Simulation summary

[PBE] bcc tungsten: density of electronic states g(E) within roughly 0.4 eV on either side of the Fermi level = 0.483 states/eV per atom
[SCAN] SnGe2 (space group P3m1), neutral Sn vacancy (site 2 of 2), 24-atom cell: density of electronic states g(E) within roughly 0.4 eV on either side of the Fermi level = 0.271 states/eV per atom
[r2SCAN] NbMo3S8 (space group Pmm2), neutral S vacancy (site 2 of 4), 24-atom cell: density of electronic states g(E) within roughly 0.4 eV on either side of the Fermi level = 0.308 states/eV per atom
[PBEsol] Cu3Au-type AuAg₃, Au-site Pt, 1 in 8: density of electronic states g(E) within roughly 0.4 eV on either side of the Fermi level = 0.256 states/eV per atom
[PBEsol] hexagonal pentatitanium trisilicide, neutral antisite Si on the Ti sublattice (8-fold site), 32-atom cell: density of electronic states g(E) within roughly 0.4 eV on either side of the Fermi level = 0.715 states/eV per atom
[LDA] ThAu₂Al₂ (space group P4/nmm, #129), Th-site La, 10% La: density of electronic states g(E) within roughly 0.4 eV on either side of the Fermi level = 0.464 states/eV per atom
[PBEsol] TaCr₂ (space group P6₃/mmc, #194): density of electronic states g(E) within roughly 0.4 eV on either side of the Fermi level = 0.950 states/eV per atom
[PBEsol] Pt₅InSi (space group P4/mmm, #123), Si-site Sb, 1 in 4 (remark: doubtful): density of electronic states g(E) within roughly 0.4 eV on either side of the Fermi level = 0.333 states/eV per atom